- diamond-cubic Ge [Fd-3m], Rh on Ge's site, at the measured lattice, charge +1, atom: Ge with 1 Rh at 2.37 Å and 3 Ge at 2.48 Å, 2.4 Å from the defect: r²SCAN Ge Bader charge q (ground state) 0.14 e, shift in the QTAIM atomic charge of Ge from its value in the defect-free crystal 0.14 e